Calculated properties

1. KVO$_3$ (Amm2, No. 38): r2SCAN meta-GGA net magnetization 0.00 Bohr magnetons per atom
2. delafossite AgCoO2 (R-3m): r2SCAN+U net magnetization 0.00 Bohr magnetons per atom
3. K$_2$SnCl$_6$ (P2$_1$/c, No. 14): r2SCAN+rVV10 net magnetization 0.00 Bohr magnetons per atom
4. Zn$_2$(TeO$_3$)Cl$_2$ (P2$_1$/c, No. 14): r2SCAN+D4 net magnetization 0.00 Bohr magnetons per atom
5. Li2PbZrF8 (I-4): r2SCAN meta-GGA net magnetization 0.00 Bohr magnetons per atom
6. HfAl$_2$ (Fd-3m, No. 227): r2SCAN meta-GGA net magnetization 0.00 Bohr magnetons per atom
7. LiAgC$_2$ (P-6m2, No. 187): r2SCAN+D4 net magnetization 0.00 Bohr magnetons per atom
8. CrB-type SrSi (Cmcm): r2SCAN meta-GGA net magnetization 0.00 Bohr magnetons per atom
9. Tl$_3$(BH$_4$)Br$_2$ (Imm2, No. 44): r2SCAN+rVV10 net magnetization 0.00 Bohr magnetons per atom
10. La$_3$Si$_3$Cl$_2$ (C2/m, No. 12): r2SCAN+rVV10 net magnetization 0.00 Bohr magnetons per atom
11. Pb$_2$SnBrF$_5$ (P4mm, No. 99): r2SCAN+rVV10 net magnetization 0.00 Bohr magnetons per atom
12. Zr$_6$MoBi$_2$ (P-62m, No. 189): r2SCAN meta-GGA net magnetization 0.00 Bohr magnetons per atom
13. HfSiSe (P4/nmm, No. 129): GGA-PBEsol net magnetization 0.00 Bohr magnetons per atom
14. Na$_2$LaPdBi$_4$ (P4/nmm, No. 129): r2SCAN+rVV10 net magnetization 0.00 Bohr magnetons per atom
15. ZnMoTeO$_6$ (P2$_1$2$_1$2, No. 18): r2SCAN meta-GGA net magnetization 0.00 Bohr magnetons per atom
16. Ni$_2$BeH$_2$ (I4/mmm, No. 139): r2SCAN meta-GGA net magnetization 0.00 Bohr magnetons per atom
17. Ca$_4$Ga$_3$Si$_5$ (Fmm2, No. 42): r2SCAN meta-GGA net magnetization 0.00 Bohr magnetons per atom
18. ThNiGe (F-43m, No. 216): r2SCAN meta-GGA net magnetization 0.00 Bohr magnetons per atom
19. GaHF$_2$ (I4mm, No. 107): HSE06+D3 net magnetization 0.00 Bohr magnetons per atom
20. NaMoO$_3$F (Pnma, No. 62): HSE06 hybrid DFT net magnetization 0.00 Bohr magnetons per atom
21. Li2HgSCl2 (Cmc21): GGA-PBEsol net magnetization 0.00 Bohr magnetons per atom
22. SrAlSnH (P3m1, No. 156): r2SCAN+rVV10 net magnetization 0.00 Bohr magnetons per atom
23. LiB (P63/mmc): r2SCAN meta-GGA net magnetization 0.00 Bohr magnetons per atom
24. PaSc3Cd4 (Im-3m): r2SCAN meta-GGA (remark: the magnetic order is undecided) net magnetization 0.39 Bohr magnetons per atom
25. La$_2$Ni$_2$Cl (C2/m, No. 12): r2SCAN meta-GGA net magnetization 0.00 Bohr magnetons per atom
26. BaAgO$_2$ (P4/mmm, No. 123): r2SCAN meta-GGA net magnetization 0.00 Bohr magnetons per atom
27. As$_4$Se$_4$ (P2$_1$/c, No. 14): r2SCAN+rVV10 net magnetization 0.00 Bohr magnetons per atom
28. CaOs2Si2 (I4/mmm): GGA-PBE net magnetization 0.00 Bohr magnetons per atom
29. LiNbWO$_6$ (P3, No. 143): GGA-PBEsol net magnetization 0.00 Bohr magnetons per atom
30. K2GeCl6 (P63mc): r2SCAN meta-GGA net magnetization 0.00 Bohr magnetons per atom
31. Zn3As2O3Cl6 (I-43m): r2SCAN+rVV10 net magnetization 0.00 Bohr magnetons per atom
32. 6H-PbI2 (P3m1): vdW-DF3-opt2 net magnetization 0.00 Bohr magnetons per atom